Simulation summary

r2SCAN gives SrCu2GeS4 (P3221) a highest phonon frequency of 413 cm-1, a highest longitudinal phonon frequency at gamma of 413 cm-1, a mean phonon frequency of 194 cm-1, a Debye temperature of the mean phonon frequency of 371 K, a widest phonon gap of 38 cm-1 and a zero point energy of 36.0 meV/atom.